Simulation summary

[hybrid DFT (HSE06)] beryllium zinc telluride (BeZnTe2) [#8]: calculated bandgap = 2.6 eV
[hybrid DFT (HSE06)] Mn3Zn2Ga2 [C2/m], (100) surface, 4.5 Å film: calculated bandgap = 0.0 eV
[rSCAN] anatase-type ZrO2: calculated bandgap = 4.5 eV [measured: ZrO2 (phase not stated): band gap = 5.8 eV (indirect)]
[hybrid DFT (HSE06)] YPo [Fm-3m], (10-10) surface, 3.8 Å film: calculated bandgap = 0.0 eV
[revTPSS] SrCs2Ge2Se4 [#12]: calculated bandgap = 0.8 eV
[hybrid DFT (HSE06)] silver indium titanium sulfide (AgInTiS3) [#63]: calculated bandgap = 0.4 eV
[hybrid DFT (HSE06)] strontium tin oxide (SrSnO3) [#167]: calculated bandgap = 3.5 eV [measured: SrSnO3 (Pnma): optical gap = 3.88 eV (298 K, direct allowed transition, undoped, UV-visible absorption)]
[DFT (r2SCAN)] Nb-Pt-Ni compound NbPt6Ni2 [#12], (100) surface plane, d_slab = 16.5 Å: calculated bandgap = 0.0 eV
[DFT (r2SCAN)] La-Y compound La3Y2 [#166]: calculated bandgap = 0.0 eV
[r2SCAN+D3(BJ)-ATM] Ga4TeSeS2 [Pm]: calculated bandgap = 1.5 eV
[hybrid DFT (HSE06)] Bi2Sr2O2S3 [#12], (010) surface plane, d_slab = 7.9 Å: calculated bandgap = 2.8 eV
[DFT (r2SCAN)] Pd-Cu-Sn compound Pd4Cu3Sn2 [#12], (100) surface plane, d_slab = 8.0 Å: calculated bandgap = 0.0 eV
[PBEsol+DMFT] Ir-Co-Ni-Ga compound IrCo2NiGa4 [#166], (11-20) surface plane, d_slab = 6.2 Å: calculated bandgap = 0.0 eV
[HSE12s] Ni7Zn3 [C2/m]: calculated bandgap = 0.0 eV
[DFT (r2SCAN)] cadmium zinc mercury oxide (Cd3Zn2HgO6) [#12]: calculated bandgap = 0.0 eV
[hybrid DFT (HSE06)] hafnium vanadium aluminum carbide (Hf3VAl2C2) [#156], (11-20) surface plane, d_slab = 4.7 Å: calculated bandgap = 0.0 eV
[rVV10] Ca3IrAl3Si2 [P-62m], (10-10) surface, 11.8 Å film: calculated bandgap = 0.0 eV
[DFT-LDA] V2NiCu [P4/mmm], (110) surface, 8.8 Å film: calculated bandgap = 0.0 eV
[HSE06+D3(BJ)] hafnium titanium vanadium selenide (HfTi2VSe8) [#10]: calculated bandgap = 0.0 eV
[HISS] Ti2ZrGeO8 [#35], (100) surface plane, d_slab = 9.7 Å: calculated bandgap = 3.7 eV
[DFT (r2SCAN)] calcium manganese oxide (Ca2Mn3O8) [#12] (remark: not the ground state): calculated bandgap = 2.0 eV
[hybrid DFT (HSE06)] HfPd2Si2 [I4/mmm], (100) surface, 3.9 Å film: calculated bandgap = 0.0 eV
[LAK] Sc2SiGeO7 [#74]: calculated bandgap = 4.2 eV
[WC] BaAu3Bi3 [P63/m], (0001) surface, 4.8 Å film: calculated bandgap = 0.0 eV